According to MS2, a 2D slab of TaMoS2Se2 has an average DOS within approximately ±0.2 eV of the Fermi level of 0.521 states/eV per atom.

According to HSE06 hybrid DFT, L12 Cu3Ag (Pm-3m) has an average DOS within approximately ±0.2 eV of the Fermi level of 0.280 states/eV per atom and a ⟨vF⟩ of 11.28 10⁵ m/s.

At the GGA-PBEsol level, W2Mo2Ni (P1) (+0.75% biaxial strain in the (001) plane) (remark: doubtful: it relaxed to a cell whose proportions differ from the given one's by over 8%) shows an average DOS within approximately ±0.2 eV of the Fermi level of 1.025 states/eV per atom, an E_strained − E_unstrained of 1.273 meV per atom and an avg. in-plane stress (+ = tension) of 2.062 GPa.

At the HSE06 hybrid DFT level, the Sr-Zn-Bi compound SrZn5Bi4 (P-3m1) shows an average DOS within approximately ±0.2 eV of the Fermi level of 0.183 states/eV per atom.